Simulation summary

* intermetallic BaRh3Ga2 [P6/mmm]: r²SCAN intraband plasma frequency 5.16 eV, √⟨v_F²⟩ 6.97 ×10⁵ m/s, interconnect figure of merit ρλ 13.9 ×10⁻¹⁶ Ω m², min. plasma freq. 3.40 eV, largest principal value of ω_p 7.54 eV, ρλ product along the best axis 7.10 ×10⁻¹⁶ Ω m²
* intermetallic MgNbCoIr [F-43m]: r²SCAN intraband plasma frequency 2.63 eV, √⟨v_F²⟩ 3.05 ×10⁵ m/s, interconnect figure of merit ρλ 23.9 ×10⁻¹⁶ Ω m²
* ScTiTa2C4 (scandium titanium tantalum carbide) [P2/m]: r²SCAN intraband plasma frequency 5.29 eV, √⟨v_F²⟩ 7.78 ×10⁵ m/s, interconnect figure of merit ρλ 13.8 ×10⁻¹⁶ Ω m², min. plasma freq. 5.22 eV, largest principal value of ω_p 5.37 eV, ρλ product along the best axis 13.4 ×10⁻¹⁶ Ω m²
* intermetallic CaPd4AlSn2 [R-3m]: r²SCAN intraband plasma frequency 6.01 eV, √⟨v_F²⟩ 8.44 ×10⁵ m/s, interconnect figure of merit ρλ 11.8 ×10⁻¹⁶ Ω m², min. plasma freq. 4.78 eV, largest principal value of ω_p 6.54 eV, ρλ product along the best axis 10.1 ×10⁻¹⁶ Ω m²